compound; space group; case; functional; remark; result
hexagonal La2O3; -; substitutional Ti impurity at the La site, net spin 1 μB at charge 0 and 0 μB at charge -1, in a metastable form at charge 0; DD-r2SCAN; "the spin is unsure; a lower electronic state was found; such values missed their lab check"; "relaxation energy in charge state 0, from the equilibrium geometry of charge state -1 1.19 eV; relaxation energy in charge state -1, from the equilibrium geometry of charge state 0 1.56 eV"
zinc-blende InP; F-43m, no. 216; H-vacancy pair (H_i–Va_P), charge +2, C3v symmetry, local vibrational mode: the highest of 2, mainly a stretch of In-H; HSE06 at r2SCAN's lattice; -; ω_harm (64-site cell, 1 k-point) 1374 1/cm
non-crystalline InGaZnO4 bearing 6.9 surface OH groups per nm²; -; reaction O-H* + AlEt3 → O-AlEt2* + C2H6 (first ligand exchange), 1.16 nm² cell; HSE06-D3(BJ)//r2SCAN+rVV10; one patch of a glass that a learned potential made; "theoretical E_LUMO − E_HOMO of the thin slab before the step (surface states counted) 3.00 eV; E_HOMO (slab, vs. vacuum, before reaction) -6.69 eV; vacuum-referenced LUMO level of the slab prior to the reaction -3.68 eV; theoretical HOMO–LUMO gap of the thin slab at the TS (including surface states) 2.27 eV; theoretical HOMO–LUMO gap of the thin slab after reaction (including surface states, any gaseous by-product removed) 2.04 eV; position of the slab's highest filled level on the vacuum scale following the reaction and release of any volatile product -6.24 eV"
clean Cu(100); -; "C atom (bonded to 2 H and C, and to Cu of the surface; one of 2 alike) of intact adsorbed C2H4, coverage 0.99 per nm²"; r2SCAN on r2SCAN+rVV10 geometries; -; "Bader atomic charge q(C) in the electronic ground state -0.26 e; Bader atomic charge q(C) in the core-hole final state, hole charge counted -1.28 e; adsorbate Bader electron gain in the core-hole state (overstates charge transfer) 0.80"
amorphous GeS2; -; reaction S-S + NH3 → S-NH2 + H-S of one molecule with one S-S bond, at one 2.02 Å bond picked as typical, with the attacked S bonded to 1 S and 1 Ge, and the leaving S to 1 S and 1 Ge at an angle of 105° to the bond; PBE0-D3(BJ) on r2SCAN+rVV10 geometries; "a learned potential made the glass; the highest of 2 saddles"; theoretical Γ-point band gap of the cell at the transition state 2.87 eV
(101) face of low-cristobalite SiO2 carrying 4.9 Cl atoms per nm²; -; one impact of a neutral 25 eV Ar atom, incident along the normal, on a line that passes 1.52 Å from Cl 1.5 Å above the top and 1.48 Å from Si 0.5 Å below the top, slab at 0 K; r2SCAN molecular dynamics; one trajectory, not a mean; peak recoil kinetic energy of any single Cl atom in the slab 6.13 eV
(101) twin boundary in monoclinic HfO2 with F substituted on an O site; -; substituting for O 0.3 Å from the boundary plane, charge +1, one solute atom per 0.82 nm²; r2SCAN meta-GGA; "not checked against measurements; no finite-size charge correction"; bulk-to-segregation-site energy difference for the solute, substitutional in bulk HfO2 as reference (negative = exothermic segregation) -0.05 eV
wurtzite GaN; P63mc; Pt on Ga's site, charge -1, spin 1, about C3v symmetry, nucleus: Ga with 4 N at 1.90 to 1.96 Å, 3.42 Å from the atom with the most spin, mean of 3 alike; PBEsol on HSE06 geometries; -; "⁶⁹Ga nuclear quadrupole coupling eQV_zz/h -11.9 MHz; spin density integrated over the atom's Voronoi cell 0.003 electrons"
Si(100)-(2×1) with one NH2 and one H coadsorbed on each dimer in a non-alternating arrangement along the row; -; "F atom (in C5H2F6O2; bonded to C; one of 6 alike) of reacted hexafluoroacetylacetone (enol) (inserted into a surface Si-Si bond), coverage 0.85 per nm²"; PBEsol ΔSCF on r2SCAN+rVV10 geometries; "not checked against measurements; other products may be lower"; F 1s binding energy shift with respect to F bonded to C in Hhfac vapor, average of 6 like atoms -2.31 eV
(0001)-oriented AlN with three-quarters of a monolayer of fluorine atoms, referenced to the topmost aluminum layer; -; Cl atom (bonded to Si) of intact adsorbed SiCl4, coverage 1.00 per nm²; PBEsol ΔSCF on r2SCAN+rVV10 geometries; "its lab check passed, but had no case like this; the slab has an unscreened polarization field; the slab's own field lowers the top's lines by roughly 0.55 eV against the substrate's; at best metastable, as a reacted form is lower; a bond of the surface opens"; BE(Cl 2p3/2) relative to E_vac of the surface prior to adsorption (single-line experimental calibration) 206.94 eV
a shorted capacitor of wurtzite Ga0.67Sc0.33N (0001) between Ti-ended TiB2(0001) electrodes; -; 8 cation planes thick, ordered alloy with zigzag chains of the rarer cation, AlB2-type TiB2 strained to fit the film, single domain; HSE06 band edges on the r2SCAN+rVV10 line-up; "this method missed its lab check; the electrode is strained by up to 5.3%; an interface reacted; rough, as the potential in the film isn't linear"; "electron barrier height for polarization directed away from the interface 1.21 eV; Schottky barrier for electrons Φ_Bn (P toward the contact) 1.56 eV; φ_Bp at the interface where P points from the electrode into the film 3.06 eV; Schottky barrier for holes Φ_Bp (P toward the contact) 2.70 eV"
Os; P6_3/mmc, no. 194; La diffusing by the vacancy mechanism, on Os's site, paired with a vacancy of Os; optB86b-vdW on r2SCAN geometries; "the same calculation in r2SCAN missed its lab check on differences between solutes; may not be converged with the cell's size"; "Q with thermal equilibrium vacancies 4.73 eV; extrinsic diffusion activation energy (fixed vacancy concentration) 1.42 eV"